LDA predicts that a sheet of In5GaSe6 (space group Cm) (1 layer) has a theoretical minimum direct band gap of 1.594 eV.
PBEsol predicts that monoclinic AgAl4(100) surface (space group C2/m, monoclinic) (12.3 Å film) has a work function φ of 4.38 eV.
rSCAN gives orthorhombic Al3AsSb2(010) surface (space group Imm2, orthorhombic) (12.7 Å film) an E_vac − E_CBM of 4.24 eV.
PBEsol gives TaRu3 (space group Pm-3m) a cell length a of 3.854 Å, a mass density of 14.04 g/cm^3, a ⟨d_NN⟩ of 2.725 Å and a shortest interatomic distance of 2.725 Å.
SevenNet-l3i5+D3(BJ) (machine-learned potential) gives V(In)⁰ (next to 3 As and 1 P) in trigonal In3PAs2 (space group P3m1, trigonal) (24-atom cell, from the pure elements) an energy of formation of 2.10 eV.
r2SCAN+rVV10 gives tetragonal Ni2TlS2(101) surface (space group I4/mmm, tetragonal) (10.7 Å film) (remark: doubtful: it includes the strain energy of another functional's geometry) a surface energy of 0.62 J m-2.
r2SCAN+D3(BJ) gives a sheet of Hf2S3Se (space group Cm) (2 layers) a cleaving energy of 0.34 J m-2.
PBEsol predicts that the (110) surface of CsBrF (space group I4/mmm) (9.1 Å film) has a ⟨d_NN⟩ of 2.571 Å, a separation of the film's two opposite outermost atomic planes of 6.253 Å and a shortest interatomic distance of 2.406 Å.
HSE06 gives the (110) surface of ScInN2 (space group P4/mmm) (9.1 Å film) a theoretical band gap of 0.79 eV.
PBE predicts that tetragonal TaNbSe8(100) surface (space group P422, tetragonal) (6.0 Å film) has an average DOS within approximately ±0.2 eV of the Fermi level of 0.466 states/eV per atom.
LDA predicts that trigonal Sc2Ge2Se3S2 (space group P-3m1, trigonal) has an orientationally averaged effective hole mass (harmonic average) of 0.721 m0.
optB88-vdW gives orthorhombic WTiGe2 (space group Pmm2, orthorhombic) an average DOS within approximately ±0.4 eV of the Fermi level of 0.481 states/eV per atom.
PBEsol predicts that rhombohedral BiAlO3(11-20) surface (8.0 Å film) has a surface energy of 1.30 J m-2.
r2SCAN gives monoclinic Nb2AsN (space group Pc, monoclinic) an average DOS within approximately ±0.4 eV of the Fermi level of 0.318 states/eV per atom and an enthalpy of mixing ΔH_mix from the I41md end members NbN and NbAs of 393.5 meV per atom.
GLLB-SC gives monoclinic Zn3STe2 (space group Cm, monoclinic) an average electron effective mass of 0.13 m0.
PBE predicts that Ba2SnO4 (space group Pbam) has a theoretical maximum gap around the Fermi energy of 1.983 eV and a theoretical energy gap between occupied and unoccupied states of 1.983 eV.
PBE0@PBE gives a sheet of orthorhombic Sn5ZnO6 (space group Pmm2, orthorhombic) (2 layers) a theoretical band gap of 2.45 eV.
r2SCAN gives Sr2NCl (space group R-3m) (under +1% of biaxial strain in the (0001) plane) a theoretical maximum gap around the Fermi energy of 2.162 eV and a theoretical energy gap between occupied and unoccupied states of 2.162 eV.
LDA gives a neutral Mo-on-V antisite in MoVS2Se2 (space group P-6m2) (24-atom cell, from the pure elements) (remark: doubtful: it includes the strain energy of another functional's geometry) an energy of formation of 0.10 eV.
PBEsol gives the (001) surface of low cristobalite (SiO2) (5.3 Å film) a surface energy of 2.05 J m-2. In experiments on SiO2 (amorphous), the mean surface energy is 0.259 J/m² (296 K, heat of solution).
LDA predicts that a sheet of NbSSe (space group P63mc) (1 layer) (remark: doubtful: it includes the strain energy of another functional's geometry) has a formation energy from the elements of -1.01 eV atom⁻¹.
PET-OMAD-S (machine-learned potential) predicts that Cd3HgTe4 (space group P-43m) has an elastic Debye temperature θ_D of 144.3 K.
vdW-DF-C09 gives rhombohedral InGaNSb(11-20) surface (space group R3m, rhombohedral) (5.8 Å film) a theoretical band gap of 0.00 eV.
GLLB-SC predicts that monoclinic Sn3Ge5S4Se4 (space group Pm, monoclinic) (remark: doubtful: differences from other cells or methods may come from unequal k-meshes, smearings or other settings) has an average electron effective mass of 0.44 m0.